RhScBr6 (C2, monoclinic) by rVV10 (remark: doubtful) -> harmonic mean of the directional hole effective masses 2.127 m₀
SrAl2C2 (P-3m1, trigonal) by r²SCAN -> harmonic mean of the directional hole effective masses 0.459 m₀
InAl2P2As (P3m1, trigonal) by GGA-PBEsol -> harmonic mean of the directional hole effective masses 0.222 m₀, Hill-averaged shear modulus GH 37.65 GPa, Hill Young's modulus EH 96.61 GPa, C11 130.9 GPa, C12 48.30 GPa
KNaMg2Ge4O10F2 (C2/m, monoclinic) by r²SCAN (remark: doubtful) -> harmonic mean of the directional hole effective masses 3.378 m₀
BeCd3S2Te2 (Fmm2, orthorhombic) by GGA-PBEsol -> harmonic mean of the directional hole effective masses 0.396 m₀, Hill-averaged shear modulus GH 20.32 GPa, Hill Young's modulus EH 54.18 GPa, ν (Hill average) 0.333, longitudinal acoustic velocity (polycrystalline average) 3.895 km s⁻¹
SrPb3S4 (Pm-3m, cubic) by GGA-PBEsol -> harmonic mean of the directional hole effective masses 0.119 m₀, Hill-averaged shear modulus GH 31.44 GPa, Hill Young's modulus EH 80.01 GPa, largest normal-mode wavenumber at the simulation cell's Brillouin-zone center 216.8 cm-1, ΔH_mix relative to PbS (Fm-3m) and SrS (Fm-3m) -11.52 meV/atom, ν (Hill average) 0.273
Na2PbGeS4 (I-42m, tetragonal) by GGA-PBEsol -> harmonic mean of the directional hole effective masses 0.877 m₀, largest normal-mode wavenumber at the simulation cell's Brillouin-zone center 373.0 cm-1
SrAuSF (P4/nmm, tetragonal) by GGA-PBEsol (remark: doubtful) -> harmonic mean of the directional hole effective masses 0.516 m₀
B5N2P2As (R3m, rhombohedral) by r2SCAN+SOC -> harmonic mean of the directional hole effective masses 0.316 m₀
TiMn2O6 (P-31m, trigonal) by GGA-PBEsol (remark: not the ground state) -> harmonic mean of the directional hole effective masses 1.245 m₀, highest spin moment of any atom 2.446 Bohr magnetons
Ag3TiF7 (R3m, rhombohedral) by r2SCAN+rVV10 (remark: doubtful) -> harmonic mean of the directional hole effective masses 3.571 m₀
Sr5Bi2O2 (P4/mmm, tetragonal) by GGA-PBEsol -> harmonic mean of the directional hole effective masses 0.166 m₀, Hill-averaged shear modulus GH 25.98 GPa, Hill Young's modulus EH 65.56 GPa, C11 72.63 GPa, C12 48.03 GPa, C13 21.59 GPa
SnZn3Se2Te2 (Amm2, orthorhombic) by vdW-DF3-opt1 -> harmonic mean of the directional hole effective masses 0.424 m₀
PbSbO2I (Cmcm, orthorhombic) by GGA-PBEsol (remark: doubtful) -> harmonic mean of the directional hole effective masses 0.876 m₀
BaCaF2Br2 (P4mm, tetragonal) by r²SCAN -> harmonic mean of the directional hole effective masses 1.305 m₀
Ba2ScAgO4 (P4/mmm, tetragonal) by SCAN+rVV10 -> harmonic mean of the directional hole effective masses 0.894 m₀
TlInCd2F4Cl2 (I4mm, tetragonal) by r2SCAN+rVV10 -> harmonic mean of the directional hole effective masses 0.824 m₀, Hill-averaged shear modulus GH 12.23 GPa, Hill Young's modulus EH 33.82 GPa, largest normal-mode wavenumber at the simulation cell's Brillouin-zone center 426.7 cm-1, ν (Hill average) 0.383, longitudinal acoustic velocity (polycrystalline average) 3.419 km s⁻¹
KNa2VO8 (I-42m, tetragonal) by r²SCAN -> harmonic mean of the directional hole effective masses 5.102 m₀, largest normal-mode wavenumber at the simulation cell's Brillouin-zone center 965.0 cm-1
CaIn2Se4 (I422, tetragonal) by r2SCAN+D3(BJ)-ATM -> harmonic mean of the directional hole effective masses 0.624 m₀
Cu2CdGeS3Se (Cm) by r²SCAN -> harmonic mean of the directional hole effective masses 0.304 m₀
GaRhF6 (R-3, rhombohedral) by r2SCAN+SOC (remark: doubtful) -> harmonic mean of the directional hole effective masses 7.890 m₀
Ba3Sr3Te2Se4 (C2, monoclinic) by r²SCAN -> harmonic mean of the directional hole effective masses 0.480 m₀
Sr2ZnSe2F2 (P-4m2, tetragonal) by WC (remark: doubtful) -> harmonic mean of the directional hole effective masses 0.695 m₀
SrPtO3 (Cmcm, orthorhombic) by LDA (remark: doubtful) -> harmonic mean of the directional hole effective masses 1.680 m₀
Ga2AlBN4 (P-42m, tetragonal) by GGA-PBEsol -> harmonic mean of the directional hole effective masses 0.613 m₀, Hill-averaged shear modulus GH 140.7 GPa, Hill Young's modulus EH 349.7 GPa, C11 356.9 GPa, C12 160.4 GPa
Al6N5P (P31m) by r²SCAN (remark: doubtful) -> harmonic mean of the directional hole effective masses 0.871 m₀
CuAgAl2Br8 (C2, monoclinic) by r²SCAN (remark: doubtful) -> harmonic mean of the directional hole effective masses 4.492 m₀
Zn2Ga3ScO8 (R-3m) by GGA-PBEsol -> harmonic mean of the directional hole effective masses 1.522 m₀, Hill-averaged shear modulus GH 75.79 GPa, Hill Young's modulus EH 199.0 GPa, C11 293.4 GPa, C12 125.4 GPa
SrZrF6 (Fm-3m, cubic) by TASK (remark: doubtful) -> harmonic mean of the directional hole effective masses 7.118 m₀
Sc2In3N5 (Imm2) by r²SCAN (remark: doubtful) -> harmonic mean of the directional hole effective masses 0.718 m₀
Y2AlInI8 (P-1, triclinic) by r2SCAN+SOC -> harmonic mean of the directional hole effective masses 0.420 m₀
ScSb3SeTe5 (Pm) by rVV10 (remark: doubtful) -> harmonic mean of the directional hole effective masses 0.164 m₀